DFT results

Crystal, Symmetry, Method, Formation energy [eV/atom]
AgGe2Te3, P-1, r2SCAN+rVV10, 0.01
Ba4Ge2Te5Se3, P1, r²SCAN, -1.39
Ga2InPd3, P6/mmm, r²SCAN, -0.56
Mn4SrO8, P21/c, r²SCAN, -2.29
Lu3Ni2Ga4, P-6, r²SCAN, -0.68
Au4Yb, I4/m, r2SCAN+rVV10, -0.56
spinel MnLu2S4, -, r²SCAN, -1.99
TeSe4, Cc, r2SCAN+D4, 0.10
ordered ZnSiSb0.5As1.5, C2, r²SCAN, -0.20
BaPdZn, P63/mmc, r²SCAN, -0.55
majindeite (Mo3Mg2O8), -, r²SCAN, -2.43
InAuTe2, I-42m, r2SCAN+rVV10, -0.28